crystal	symmetry	method	remark	energy of mixing from Cs2TeO4 and Cs2SeO4 in the I4/mmm structure [meV/atom]
Cs4TeSeO8	Cmmm	r²SCAN	doubtful: the cell and its end members may not have kept one structure	3.365